r2SCAN meta-GGA gives orthorhombic NiRhGaAl (Pmmm) a worst-axis ρ0λ of 14.8 ×10⁻¹⁶ Ω m².
r²SCAN+rVV10 predicts that TlSrSeBr (R3m) has an E_f of -1.65 eV atom⁻¹.
r2SCAN meta-GGA gives monoclinic Li2Sr2Al(PO4)3 (P21/c) a me* of 0.56 m0.
r2SCAN meta-GGA predicts that Y8GeSe3S4 (R-3m) has a band center ε_4p − EF of occupied Se states of -4.97 eV, a S 3p electron count per atom (filled states) of 4.6 and a band center ε_3p − EF of occupied S states of -5.55 eV.